Calculated properties

| Formula | System | Method | Remark | ¹¹⁵In quadrupolar coupling constant C_Q [MHz] |
|---|---|---|---|---|
| amorphous form of InGaZnO4 | In atom (bonded to 5 O; to 4 O without the defect; 2.63 Å from the defect) at interstitial H (charge -1; as H on metal; nearest metals Zn at 1.8 Å, In at 1.8 Å, In at 2.6 Å, In at 3.2 Å and Ga at 3.3 Å) | LAK on r2SCAN geometries | such values missed their lab check, which had only other elements; a learned potential made the glass; usually not the lowest form at this charge; includes a lasting rearrangement of the glass | -260 |